DFT results

Crystal & Symmetry & System & Functional & Remark & Result \\
\hline
HfPt2NiSi4 & Pm & neutral Hf-on-Ni antisite (Hf_Ni), 32-atom supercell, referenced to the pure elements & DFT (LDA) & doubtful: it includes the strain energy of another functional's geometry & defect formation energy 0.25 eV \\
CrBO4 & I-4 & neutral Cr vacancy, 30-atom cell & DFT-HSE06 & doubtful & calculated maximum bandgap in the neighbourhood of the Fermi energy 1.306 eV \\
Zr4Cu3 & I4/mmm & (110) surface, 11.4 Å film & DFT-r2SCAN & - & N(E) within ~0.2 eV of E_F 0.794 states/eV per atom \\
Cs4RuO4 & - & (010) film, about 13 Å thick (on the ordered crystal's own axes) & DFT-r2SCAN & - & calculated energy gap 0.33 eV \\
RhPt2CuAl8 & P422 & Ag substituting for Pt (next to 8 Al and 2 Cu), 1 in 4 & DFT-PBEsol & - & substitutional energy 2.36 eV \\
Sr2Pt3GaSi4 & P-4m2 & neutral Ga-on-Si antisite (site 3 of 3), 30-atom cell & DFT-PBEsol & - & N(E) within ~0.4 eV of E_F 0.371 states/eV per atom \\
A15 Nb3Te & - & Mg atom occupying a Nb lattice site (Mg_Nb), substituted fraction x = 1/24 & r²SCAN+SOC & - & N(E) within ~0.4 eV of E_F 0.532 states/eV per atom \\
TaNbInC & P-6m2 & - & SG4 & doubtful: it includes the strain energy of another functional's geometry & formation enthalpy -0.50 eV atom⁻¹ \\
InAlS2 & C2 & (100) surface, 5.0 Å film & HSEsol & - & calculated smallest direct gap 3.606 eV \\
ZrIr2In & I4/mmm & (100) surface, 8.6 Å film & DFT-r2SCAN & - & surface formation energy 2.02 J/m² \\
Ti3Ni3Ge2Si & P-62m & (10-10) face, 5.3 Å thick film & BEEF-vdW & - & work function 3.89 eV \\
Li2Ni13Au5 & P1 & close pair & DFT-PBEsol & - & N(E) within ~0.4 eV of E_F 1.332 states/eV per atom; degree of spin polarisation around E_F -49.02 %; net spin magnetization integrated over the cell 6.065 Bohr magnetons; highest spin moment of any atom 0.490 Bohr magnetons; pairwise interaction energy ΔE_int (positive = repulsive) 0.035 eV \\
Y2TeSe & P63/mmc & (11-20) surface, 8.2 Å film & DFT-HSE06 & doubtful: it includes the strain energy of another functional's geometry & surface formation energy 0.89 J/m² \\
Sc4Te4Se & C2/m & (110) face, 11.3 Å thick film & DFT-HSE06 & doubtful: it includes the strain energy of another functional's geometry & surface formation energy 0.93 J/m² \\
CaCu3Ir4O12 & Im-3 & Fe substituting for Cu, 1 in 6 & r²SCAN+rVV10 & - & degree of spin polarisation around E_F 38.86 %; net spin magnetization integrated over the cell 1.102 Bohr magnetons; highest spin moment of any atom 2.619 Bohr magnetons \\
Ag2PdO2 & Immm & (010) surface, 4.5 Å film & SevenNet-0 (machine-learned potential) & - & surface formation energy 0.56 J/m² \\
La3Al2 & P4/mbm & Sr substituting for La (6-fold site), 1 in 18 & r²SCAN+SOC & doubtful: it includes the strain energy of another functional's geometry & substitutional energy 0.55 eV \\
davemaoite (monocalcium silicate) & Pm-3m & vanadium atom occupying a Si lattice site, substituted fraction x = 1/8 & DFT-HSE06 & - & calculated energy of the lowest unoccupied state relative to the highest occupied state 2.822 eV; net spin magnetization integrated over the cell 1 Bohr magnetons; highest spin moment of any atom 0.936 Bohr magnetons \\
Ac3O4I & P4/mmm & Te atom occupying an I lattice site (Te_I), substituted fraction x = 1/4 & MS1 & - & calculated maximum bandgap in the neighbourhood of the Fermi energy 3.151 eV; calculated energy of the lowest unoccupied state relative to the highest occupied state 0.000 eV \\
rocksaline MgMoN2 & - & Mn atom occupying a Mg lattice site (Mn_Mg), 5.56% Mn-doped & r²SCAN-L & - & calculated maximum bandgap in the neighbourhood of the Fermi energy 0.741 eV; calculated energy of the lowest unoccupied state relative to the highest occupied state 0.741 eV \\
Mg4Ag2Cu & R-3m & Ca substituting for Mg (11-fold site), 1 in 16 & DFT-r2SCAN & - & N(E) within ~0.4 eV of E_F 0.324 states/eV per atom \\
RaB2SnO6 & R-3 & neutral Ra monovacancy (V_Ra), 40-atom supercell, referenced to the pure elements & DFT-PBEsol & doubtful: the cell's symmetry or starting geometry may have kept it from a lower structure & defect formation energy 10.27 eV \\
CoAu2In2 & P3m1 & Ga atom occupying an Au lattice site (Ga_Au) (11-fold site), substituted fraction x = 1/12 & DFT-PBEsol & - & N(E) within ~0.4 eV of E_F 0.737 states/eV per atom; highest spin moment of any atom 1.049 Bohr magnetons \\
ScInS3 & P21/m & two-dimensional structure, 2-layer & HSE06+D3 & - & energy of cleavage 0.22 J/m² \\
MgSc4Al5 & P4/mmm & - & DFT-PBEsol & - & average volume per atom 18.8 Å3/atom \\
ordered In0.8Ga0.2As0.6Sb0.4 & Cm & neutral As self-interstitial (As_i), supercell of 30 atoms & DFT-HSE06 & - & calculated energy of the lowest unoccupied state relative to the highest occupied state 0.000 eV \\
BaIrO3 & P63mc & - & DFT-HSE06 & - & N(E) within ~0.2 eV of E_F 0.369 states/eV per atom \\
RuRh8 & - & (100) film, about 8 Å thick ({110} on the underlying cubic axes), with Au for the outermost Rh & DFT-HSE06 & - & calculated energy gap 0.00 eV \\
C15 LaRh2 & Fd-3m & Ag substituting for Rh, 1 in 16 & DFT-r2SCAN & - & cell parameter a 7.678 angstrom; mean distance between the dopant and its 6 nearest neighbours 2.738 angstrom; change in average atomic volume 1.040 % \\
YNiZn3 & P21/m & - & PET-OMat-S (machine-learned potential) & - & Hill shear modulus 25.13 GPa; aggregate Young's modulus Y (VRH) 68.18 GPa; Poisson's ratio (Hill) 0.357; polycrystalline longitudinal elastic wave velocity v_l 4.123 km s⁻¹; v_t (polycrystal) 1.946 km s⁻¹; θ_D from the mean sound velocity 252.6 K \\
Sr4Au3Bi & I4/mmm & Pd substituting for Au (site 1 of 2), 1 in 15 & DFT-HSE06 & - & N(E) within ~0.4 eV of E_F 0.416 states/eV per atom \\
ScGeSbTe4 & Cm & - & r²SCAN+rVV10 & - & average volume per atom 29.9 Å3/atom \\